compound; symmetry; theory; remark; result
LuBi15Zr16O56; R-3m; HSE; -; theoretical band gap with SOC 3.34 eV
tetragonal Ca7PbTi8O24; I-4m2; HSE; -; "theoretical band gap with SOC 3.44 eV; ρ 4.63 g/cc; decomposition energy (negative if stable) 24 meV/atom"
rhombohedral Sr6La2Al5Ta3O24; R-3m; HSE; -; "theoretical band gap with SOC 5.02 eV; ρ 6.71 g/cc; decomposition energy (negative if stable) 10 meV/atom"
Be8Ge7SiAs4P12; P1; r²SCANh; -; "theoretical band gap with SOC 1.50 eV; ρ 3.73 g/cc; decomposition energy (negative if stable) 6 meV/atom"
Cs8Sm7YGe8Se32; P1; HSEsol; 4f levels left out; theoretical band gap with SOC 2.46 eV
trigonal Mg8In8OSe16S3; P-3m1; HSE06+D3; -; "theoretical band gap with SOC 1.46 eV; ρ 4.94 g/cc; decomposition energy (negative if stable) 116 meV/atom"
rhombohedral Zr7GeV16O56; R-3; PBE0; -; "theoretical band gap with SOC 4.85 eV; ρ 2.94 g/cc; decomposition energy (negative if stable) 2 meV/atom"
monoclinic Cu4Rh3Sb(SO4)8; C2/m; HSE; -; "theoretical band gap with SOC 1.77 eV; ρ 3.64 g/cc; decomposition energy (negative if stable) 68 meV/atom"
Sr7Hg8CdS16; P-1; HSEsol; -; "theoretical band gap with SOC 2.87 eV; ρ 5.56 g/cc; decomposition energy (negative if stable) 66 meV/atom"
monoclinic TlLu7Y8O16(O2)8; Cm; HSE; -; theoretical band gap with SOC 4.00 eV
monoclinic Mg8Hg8Cd16TeSe31; Cm; HSEsol; -; "theoretical band gap with SOC 1.36 eV; ρ 5.77 g/cc; decomposition energy (negative if stable) 19 meV/atom"
monoclinic La12Sb3AsO28; C2/m; r²SCANh; -; "theoretical band gap with SOC 4.42 eV; ρ 6.55 g/cc; decomposition energy (negative if stable) 25 meV/atom"
rhombohedral La15YGa16O48; R32; HSE; -; "theoretical band gap with SOC 5.51 eV; ρ 7.20 g/cc; decomposition energy (negative if stable) 27 meV/atom"
trigonal (SF6)(SeF6)11; P-3; HSE; -; theoretical band gap with SOC 6.31 eV
triclinic AgCu3Al4Te8; P1; HSE; -; theoretical band gap with SOC 1.98 eV
cubic ordered ZnSe0.875S0.125; F-43m; HSE; -; "theoretical band gap with SOC 2.26 eV; ρ 5.06 g/cc; decomposition energy (negative if stable) 5 meV/atom"
tetragonal Sr20BiAu7O32; I-42m; r²SCANh; -; "theoretical band gap with SOC 1.12 eV; ρ 7.02 g/cc; decomposition energy (negative if stable) 41 meV/atom"
orthorhombic Pb8HfTi7O32; Fmm2; HSE; -; "theoretical band gap with SOC 2.65 eV; ρ 7.66 g/cc; decomposition energy (negative if stable) 88 meV/atom"
monoclinic HfSn9O20; C2/m; HSE; -; theoretical band gap with SOC 3.17 eV
tetragonal Tl24HgZn7Cl40; I-4m2; HSEsol; -; "theoretical band gap with SOC 3.23 eV; ρ 5.85 g/cc; decomposition energy (negative if stable) 3 meV/atom"
triclinic LuBi7Ti16O44; P1; r²SCANh; -; "theoretical band gap with SOC 3.44 eV; ρ 6.28 g/cc; decomposition energy (negative if stable) 15 meV/atom"
triclinic Bi8Ga16WS31; P1; r²SCANh; -; "theoretical band gap with SOC 1.20 eV; ρ 4.78 g/cc; decomposition energy (negative if stable) 118 meV/atom"
cubic ordered Cd0.125Zn0.875Se; F-43m; HSE; -; theoretical band gap with SOC 2.13 eV
ScIn3Al8Sb12; P1; HSEsol; -; "theoretical band gap with SOC 1.45 eV; ρ 4.70 g/cc; decomposition energy (negative if stable) 61 meV/atom"